Compound, Symmetry, Theory, Elastic constant C33 [GPa], Elastic constant C44 [GPa], Poisson's ratio (Hill average), Longitudinal speed of sound in a polycrystal [km/s], Transverse speed of sound in a polycrystal [km/s], Elastic Debye temperature [K]
Pb2As2STe4, R3m, rVV10, 43.86, 5.73, 0.359, 2.759, 1.293, 137.6